DFT results

Q: What does DFT-r2SCAN give for an O atom (bonded to 1 Ga and 2 Zn; 2.51 Å from the defect) at an O vacancy holding two H (charge 0; as two H on metals; the missing O was bonded to 2 Ga and 1 Zn; nearest metals Ga at 1.7 Å, Ga at 2.0 Å, Zn at 2.4 Å, Zn at 3.0 Å and Zn at 3.3 Å) in amorphous Ga-Zn mixed oxide with a molar Ga-to-Zn ratio of 1:1 (remark: such values missed their lab check; a learned potential made the glass)?
A: The ¹⁷O NMR quadrupolar coupling parameter C_Q is 4.99 MHz and the EFG tensor asymmetry is 0.30.

Q: What does HSE06 on r²SCAN geometries give for an O atom (bonded to 1 In, 1 Ga and 1 Zn; 3.86 Å from the defect) at an O vacancy (charge +2; the missing O was bonded to 2 Ga and 1 Zn; nearest metals Ga at 1.9 Å, Zn at 2.1 Å, Ga at 2.6 Å, Ga at 3.4 Å and Ga at 3.4 Å) in amorphous InGaZnO_x (In/Ga/Zn molar ratio 1/4/1) (remark: such values missed their lab check; a learned potential made the glass; includes a lasting rearrangement of the glass)?
A: The ¹⁷O NMR quadrupolar coupling parameter C_Q is 5.83 MHz.

Task: estimate the DFT-r2SCAN result for an O atom (bonded to 3 In; 2.45 Å from the defect) at an O vacancy holding one H (charge -1; as H on metal; the missing O was bonded to 3 In; nearest metals In at 1.4 Å, In at 2.2 Å, In at 2.6 Å, In at 3.6 Å and Ga at 3.8 Å) in amorphous InGaZnO_x (In/Ga/Zn molar ratio 4/1/1) (remark: such values missed their lab check; a learned potential made the glass; metals trap two of the electrons, and in HSE06 such forms are almost never as stable as charge +1; includes a lasting rearrangement of the glass).
Answer: ¹⁷O NMR quadrupolar coupling parameter C_Q 3.60 MHz and EFG tensor asymmetry 0.59

Q: What does DFT-r2SCAN give for an O atom (bonded to 3 In and 1 Zn; 2.99 Å from the defect) at interstitial H (charge -1; as H on metal; nearest metals Zn at 1.7 Å, Zn at 1.8 Å, Zn at 2.8 Å, Zn at 3.0 Å and In at 3.0 Å) in amorphous InGaZnO_x (In/Ga/Zn molar ratio 1/1/2) (remark: such values missed their lab check; a learned potential made the glass; usually not the lowest form at this charge)?
A: The ¹⁷O NMR quadrupolar coupling parameter C_Q is 2.03 MHz and the EFG tensor asymmetry is 0.24.

Task: estimate the HSE06 on r²SCAN geometries result for an O atom (bonded to 2 In and 2 Zn; 3.61 Å from the defect) at interstitial H (charge +1; as a hydroxyl; nearest metals In at 2.6 Å, Zn at 2.6 Å, In at 2.6 Å, In at 2.7 Å and In at 3.2 Å) in amorphous In-Zn mixed oxide with a molar In-to-Zn ratio of 1:1 (remark: such values missed their lab check; a learned potential made the glass).
Answer: ¹⁷O NMR quadrupolar coupling parameter C_Q 2.96 MHz

Task: estimate the HSE06 on r²SCAN geometries result for an O atom (bonded to 2 Ga and 1 Zn; to 2 Ga without the defect; 3.81 Å from the defect) at an O vacancy holding two H (charge 0; as two H on metals; the missing O was bonded to 2 Ga and 1 Zn; nearest metals Ga at 1.7 Å, Zn at 1.8 Å, Ga at 2.1 Å, Ga at 3.0 Å and Ga at 3.3 Å) in amorphous Ga-Zn mixed oxide with a molar Ga-to-Zn ratio of 2:1 (remark: such values missed their lab check; a learned potential made the glass).
Answer: ¹⁷O NMR quadrupolar coupling parameter C_Q -5.49 MHz

Task: estimate the DFT-r2SCAN result for an O atom (bonded to 1 In and 2 Ga; 3.72 Å from the defect) at interstitial H (charge -1; as a hydroxyl; nearest metals Zn at 2.3 Å, In at 2.5 Å, Zn at 2.5 Å, In at 2.7 Å and In at 3.0 Å) in amorphous In-Ga-Zn oxide (In:Ga:Zn = 3:1:1) (remark: such values missed their lab check; a learned potential made the glass; metals trap two of the electrons, and in HSE06 such forms are almost never as stable as charge +1).
Answer: ¹⁷O NMR quadrupolar coupling parameter C_Q 5.12 MHz and EFG tensor asymmetry 0.64

Task: estimate the r²SCAN with semicore states result for an O atom (bonded to 1 In and 2 Ga at 1.81 to 2.11 Å) in amorphous In-Ga mixed oxide with a molar In-to-Ga ratio of 1:2 (defect-free, melt-quenched sample 6) (remark: such values missed their lab check; a learned potential made the glass).
Answer: ¹⁷O NMR quadrupolar coupling parameter C_Q 5.58 MHz

Q: What does HSE06 on r²SCAN geometries give for an O atom (bonded to 1 In and 3 Zn; 3.25 Å from the defect) (the higher in coupling of 2 such) at an O vacancy holding one H (charge +1; as H on metal; the missing O was bonded to 1 In and 3 Zn; nearest metals Zn at 2.0 Å, Zn at 2.1 Å, In at 2.4 Å, Zn at 2.8 Å and Zn at 3.4 Å) in amorphous In-Zn oxide (In:Zn = 1:3) (remark: such values missed their lab check; a learned potential made the glass)?
A: The ¹⁷O NMR quadrupolar coupling parameter C_Q is 3.38 MHz.

Q: What does HSE06 on r²SCAN geometries give for an O atom (bonded to 4 In; 3.53 Å from the defect) at an O vacancy (charge +2; the missing O was bonded to 2 In and 1 Ga; nearest metals Ga at 2.3 Å, In at 2.5 Å, In at 2.5 Å, Ga at 2.6 Å and In at 2.9 Å) in amorphous In-Ga mixed oxide with a molar In-to-Ga ratio of 3:1 (remark: such values missed their lab check; a learned potential made the glass)?
A: The ¹⁷O NMR quadrupolar coupling parameter C_Q is 3.26 MHz.

Q: What does HSE06 on r²SCAN geometries give for an O atom (bonded to 2 In and 1 Ga; 2.86 Å from the defect) at an O vacancy (charge 0; the missing O was bonded to 2 In and 2 Ga; nearest metals Ga at 1.3 Å, In at 1.9 Å, In at 2.2 Å, Ga at 2.6 Å and Ga at 3.6 Å) in amorphous In-Ga mixed oxide with a molar In-to-Ga ratio of 1:1 (remark: such values missed their lab check; a learned potential made the glass; the sign means little, as η is near 1)?
A: The ¹⁷O NMR quadrupolar coupling parameter C_Q is 3.95 MHz.

Task: estimate the r²SCAN with semicore states result for an O atom (bonded to 1 In and 2 Ga at 1.86 to 2.11 Å) in amorphous InGaZnO_x (In/Ga/Zn molar ratio 2/3/1) (defect-free, melt-quenched sample 7) (remark: such values missed their lab check; a learned potential made the glass).
Answer: ¹⁷O NMR quadrupolar coupling parameter C_Q 4.02 MHz

Task: estimate the LAK on r²SCAN geometries result for an O atom (bonded to 3 Ga; 2.81 Å from the defect) at an O vacancy (charge +2; the missing O was bonded to 3 Ga; nearest metals Ga at 1.8 Å, Ga at 2.0 Å, Ga at 2.3 Å, Ga at 2.5 Å and Ga at 3.2 Å) in amorphous In-Ga mixed oxide with a molar In-to-Ga ratio of 1:5 (remark: such values missed their lab check; a learned potential made the glass; includes a lasting rearrangement of the glass).
Answer: ¹⁷O NMR quadrupolar coupling parameter C_Q 6.11 MHz

Task: estimate the DFT-r2SCAN result for an O atom (bonded to 3 In; 3.52 Å from the defect) at an O vacancy (charge 0; the missing O was bonded to 3 In and 1 Ga; nearest metals Ga at 1.7 Å, In at 1.9 Å, In at 2.4 Å, In at 2.9 Å and In at 3.5 Å) in amorphous InGaZnO_x (In/Ga/Zn molar ratio 10/1/1) (remark: such values missed their lab check; a learned potential made the glass).
Answer: ¹⁷O NMR quadrupolar coupling parameter C_Q 5.25 MHz and EFG tensor asymmetry 0.17

Task: estimate the DFT-r2SCAN result for an O atom (bonded to 4 Ga; 3.72 Å from the defect) at interstitial H (charge +1; as a hydroxyl; nearest metals Ga at 2.5 Å, Ga at 2.5 Å, Ga at 2.6 Å, Ga at 2.8 Å and Ga at 2.8 Å) in amorphous-phase Ga₂O₃ (remark: such values missed their lab check; a learned potential made the glass).
Answer: ¹⁷O NMR quadrupolar coupling parameter C_Q -3.30 MHz and EFG tensor asymmetry 0.58

Q: What does DFT-r2SCAN give for an O atom (neighbours Ga at 1.84 Å (which has 4 O), Ga at 1.98 Å (4 O), Ga at 2.12 Å (5 O), Ga at 2.25 Å (5 O); 2.4 Å from the defect) at an O vacancy holding two H (charge 0; as two H on metals; the missing O was bonded to 3 Ga; nearest metals Ga at 1.7 Å, Ga at 1.9 Å, Ga at 2.1 Å, Zn at 2.9 Å and Ga at 3.0 Å) in amorphous Ga-Zn oxide (Ga:Zn = 5:1) (remark: such values missed their lab check; a learned potential made the glass)?
A: The ¹⁷O NMR quadrupolar coupling parameter C_Q is -3.99 MHz and the EFG tensor asymmetry is 0.52.

Task: estimate the LAK on r²SCAN geometries result for an O atom (bonded to 2 In and 2 Zn at 1.97 to 2.18 Å) in amorphous In-Zn oxide (In:Zn = 2:1) (defect-free, quenched sample 6) (remark: such values missed their lab check; a learned potential made the glass).
Answer: ¹⁷O NMR quadrupolar coupling parameter C_Q -2.26 MHz

Task: estimate the r²SCAN with semicore states result for an O atom (bonded to 1 In and 3 Zn at 1.98 to 2.15 Å) in amorphous In-Zn mixed oxide with a molar In-to-Zn ratio of 1:2 (defect-free, melt-quenched sample 4) (remark: such values missed their lab check; a learned potential made the glass).
Answer: ¹⁷O NMR quadrupolar coupling parameter C_Q -1.81 MHz

Task: estimate the DFT-r2SCAN result for an O atom (bonded to 4 In; 3.11 Å from the defect) at interstitial H (charge -1; as H on metal; nearest metals In at 1.8 Å, In at 1.9 Å, In at 3.0 Å, In at 3.5 Å and Zn at 3.6 Å) in amorphous In-Zn mixed oxide with a molar In-to-Zn ratio of 5:1 (remark: such values missed their lab check; a learned potential made the glass; usually not the lowest form at this charge).
Answer: ¹⁷O NMR quadrupolar coupling parameter C_Q -1.33 MHz and EFG tensor asymmetry 0.54

Task: estimate the LAK on r²SCAN geometries result for an O atom (bonded to 1 In and 2 Ga; 3.34 Å from the defect) at an O vacancy (charge +2; the missing O was bonded to 1 In and 3 Ga; nearest metals In at 2.0 Å, Ga at 2.3 Å, Ga at 2.3 Å, Ga at 2.6 Å and Ga at 3.4 Å) in amorphous InGaZnO_x (In/Ga/Zn molar ratio 1/2/1) (remark: such values missed their lab check; a learned potential made the glass; includes a lasting rearrangement of the glass).
Answer: ¹⁷O NMR quadrupolar coupling parameter C_Q 6.24 MHz

Task: estimate the LAK on r²SCAN geometries result for an O atom (neighbours Ga at 1.89 Å (which has 4 O), Zn at 1.94 Å (4 O), Zn at 2.05 Å (4 O), Zn at 2.16 Å (4 O); 2.61 Å from the defect) at interstitial H (charge -1; as H on metal; nearest metals Zn at 1.7 Å, Zn at 2.0 Å, Zn at 2.4 Å, Zn at 2.5 Å and Zn at 2.9 Å) in amorphous Ga-Zn mixed oxide with a molar Ga-to-Zn ratio of 1:5 (remark: such values missed their lab check; a learned potential made the glass; usually not the lowest form at this charge).
Answer: ¹⁷O NMR quadrupolar coupling parameter C_Q -3.67 MHz and EFG tensor asymmetry 0.77

Q: What does HSE06 on r²SCAN geometries give for an O atom (bonded to 2 Ga and 2 Zn; 3.79 Å from the defect) at an O vacancy (charge 0; the missing O was bonded to 4 Zn; nearest metals Zn at 1.7 Å, Zn at 1.8 Å, Zn at 2.0 Å, Zn at 3.1 Å and Zn at 3.3 Å) in amorphous Ga-Zn mixed oxide with a molar Ga-to-Zn ratio of 1:2 (remark: such values missed their lab check; a learned potential made the glass)?
A: The ¹⁷O NMR quadrupolar coupling parameter C_Q is -3.44 MHz.

Task: estimate the HSE06 on r²SCAN geometries result for an O atom (neighbours Zn at 1.92 Å (which has 4 O), Zn at 1.93 Å (4 O), In at 2.08 Å (5 O); 2.77 Å from the defect) at an O vacancy holding one H (charge -1; as H on metal; the missing O was bonded to 3 In and 1 Zn; nearest metals In at 2.0 Å, In at 2.1 Å, Zn at 2.4 Å, Zn at 3.2 Å and Zn at 3.2 Å) in amorphous In-Ga-Zn oxide (In:Ga:Zn = 2:1:3) (remark: such values missed their lab check; a learned potential made the glass; it may ionize in a larger cell; metals trap two of the electrons, and in HSE06 such forms are almost never as stable as charge +1; includes a lasting rearrangement of the glass).
Answer: ¹⁷O NMR quadrupolar coupling parameter C_Q 4.25 MHz and EFG tensor asymmetry 0.77

Task: estimate the LAK on r²SCAN geometries result for an O atom (bonded to 1 In and 3 Zn; 3.16 Å from the defect) at interstitial H (charge +1; as a hydroxyl; nearest metals Ga at 2.3 Å, Zn at 2.4 Å, Zn at 2.5 Å, Zn at 2.5 Å and Ga at 2.9 Å) in amorphous InGaZnO4 of low density (5.53 g/cm³) (remark: such values missed their lab check; a learned potential made the glass).
Answer: ¹⁷O NMR quadrupolar coupling parameter C_Q 2.96 MHz

Task: estimate the LAK on r²SCAN geometries result for an O atom (neighbours Zn at 1.85 Å (which has 3 O), Ga at 1.85 Å (4 O), Zn at 2.00 Å (4 O), Zn at 2.40 Å (4 O); 3.93 Å from the defect) at an O vacancy (charge +2; the missing O was bonded to 1 In and 3 Zn; nearest metals Zn at 2.2 Å, In at 2.3 Å, Zn at 2.3 Å, Zn at 2.9 Å and Zn at 3.7 Å) in amorphous InGaZnO_x (In/Ga/Zn molar ratio 5/1/6) (remark: such values missed their lab check; a learned potential made the glass; includes a lasting rearrangement of the glass).
Answer: ¹⁷O NMR quadrupolar coupling parameter C_Q -3.11 MHz and EFG tensor asymmetry 0.45

Task: estimate the r²SCAN with semicore states result for an O atom (bonded to 1 In and 2 Ga at 1.84 to 2.05 Å) in amorphous In-Ga-Zn oxide (In:Ga:Zn = 2:1:2) (defect-free, quenched sample 6) (remark: such values missed their lab check; a learned potential made the glass; the sign means little, as η is near 1).
Answer: ¹⁷O NMR quadrupolar coupling parameter C_Q 4.08 MHz

Q: What does HSE06 on r²SCAN geometries give for an O atom (neighbours Ga at 1.87 Å (which has 4 O), Ga at 1.88 Å (4 O), Zn at 2.00 Å (4 O); 3.69 Å from the defect) at interstitial H (charge -1; as H on metal; nearest metals Zn at 1.7 Å, Ga at 1.9 Å, Ga at 2.8 Å, In at 2.8 Å and Zn at 2.9 Å) in amorphous InGaZnO_x (In/Ga/Zn molar ratio 1/3/6) (remark: such values missed their lab check; a learned potential made the glass; usually not the lowest form at this charge)?
A: The ¹⁷O NMR quadrupolar coupling parameter C_Q is 5.15 MHz and the EFG tensor asymmetry is 0.50.

Task: estimate the DFT-r2SCAN result for an O atom (bonded to 1 In and 3 Zn; 3.62 Å from the defect) at an O vacancy (charge 0; the missing O was bonded to 4 Zn; nearest metals Zn at 1.6 Å, Zn at 1.8 Å, Zn at 1.8 Å, Zn at 2.2 Å and Zn at 2.7 Å) in amorphous In-Zn mixed oxide with a molar In-to-Zn ratio of 1:5 (remark: such values missed their lab check; a learned potential made the glass; it may ionize in a larger cell).
Answer: ¹⁷O NMR quadrupolar coupling parameter C_Q 2.54 MHz and EFG tensor asymmetry 0.71

Q: What does LAK on r²SCAN geometries give for an O atom (neighbours In at 2.07 Å (which has 7 O), In at 2.11 Å (5 O), In at 2.11 Å (5 O); 2.39 Å from the defect) at an O vacancy holding one H (charge -1; as H on metal; the missing O was bonded to 1 In, 2 Ga and 1 Zn; nearest metals Ga at 1.6 Å, Ga at 1.6 Å, Zn at 2.1 Å, In at 2.1 Å and In at 3.7 Å) in amorphous In-Ga-Zn oxide (In:Ga:Zn = 2:1:1) (remark: such values missed their lab check; a learned potential made the glass; it may ionize in a larger cell; metals trap two of the electrons, and in HSE06 such forms are almost never as stable as charge +1)?
A: The ¹⁷O NMR quadrupolar coupling parameter C_Q is 5.07 MHz and the EFG tensor asymmetry is 0.30.

Task: estimate the DFT-r2SCAN result for an O atom (bonded to 2 In and 2 Zn; 3.42 Å from the defect) at an O vacancy holding one H (charge +1; as H on metal; the missing O was bonded to 1 In, 1 Ga and 2 Zn; nearest metals Ga at 1.8 Å, Zn at 2.0 Å, In at 2.5 Å, Zn at 2.6 Å and Ga at 3.2 Å) in amorphous InGaZnO_x (In/Ga/Zn molar ratio 1/1/4) (remark: such values missed their lab check; a learned potential made the glass).
Answer: ¹⁷O NMR quadrupolar coupling parameter C_Q 3.09 MHz and EFG tensor asymmetry 0.29